First-principles data

a free-standing (-101) film of 8 cation layers cut from monoclinic (P21/c) ZrO2, with 3 × (O replaced by 2 F) on each face per 35 Å² cell by one-shot HSE06 on r2SCAN+rVV10 orbitals and geometries (remark: not checked against measurements) => surface energy (mean of both faces, relative to the crystal and free HF and H2O at 0 K) -1.0 J/m2, energy relative to the bulk monoclinic (P21/c) phase and free HF and H2O at 0 K -270.9 meV per cation, energy change from the bare film (per O replaced by 2 F, taking up HF and giving off H2O, negative if favorable) -1.729 eV, change in ionisation energy from the bare film (from the bulk band edge, mean of both faces) 1.70 eV
free-standing HfO2 slab (parent phase: monoclinic P21/c, orientation: (010), cation layers: 12), uncovered surfaces by r2SCAN on r2SCAN+rVV10 geometries (remark: not checked against measurements) => surface energy (mean of both faces) 1.6 J/m2, energy relative to the bulk monoclinic (P21/c) phase 217.4 meV per cation, magnitude of the difference between its faces' vacuum levels 0.00 eV